{"compound": "amorphous InGaZnO4 of low density (5.24 g/cm³)", "system": "O atom (of a hydroxyl; neighbours Ga at 1.84 Å (which has 4 O), Zn at 2.00 Å (4 O); H at 0.982 Å; 0.98 Å from the defect) at interstitial H (charge +1; as a hydroxyl; nearest metals Ga at 2.3 Å, Zn at 2.6 Å, Zn at 2.8 Å, Ga at 3.3 Å and In at 3.5 Å), 1 eV broadening, energy scale calibrated to ZnO's measured peak", "method": "r²SCAN with a full core hole", "remark": "such values missed their lab check; a learned potential made the glass", "E_onset (O K-edge, σ = 0.25 Mb) [eV]": 533.94, "center of gravity of the O K-edge absorption from 528 to 548 eV [eV]": 539.34, "O K-edge absorption peak energy (single peak) [eV]": 537.9}